Simulation summary

At the SevenNet-0 (machine-learned potential) level, tetragonal Al2Ga2InAs5 [I-4m2, No. 119] (+3% [110] uniaxial strain) shows a lowest optical phonon at the zone centre (negative if imaginary) of 49.84 cm⁻¹.

At the DFT (PBEsol) level, hexagonal InTi4GeN2 [P-6m2, No. 187] shows a lowest optical phonon at the zone centre (negative if imaginary) of 76.41 cm⁻¹, a resistivity from phonons at 300 K (in the basal plane) of 22.79 μΩ cm, a resistivity from phonons at 300 K (along c) of 53.22 μΩ cm, an electron-phonon coupling constant λ of 0.427 and an electrons' mean free path at 300 K of 6.157 nm.